Computed values

DFT-r2SCAN run on orthorhombic YZr₅ (Amm2, No. 38) finished: formation energy per atom = 0.06 eV per atom
DFT-r2SCAN run on RaNH (I4mm) finished: formation energy per atom = -0.60 eV per atom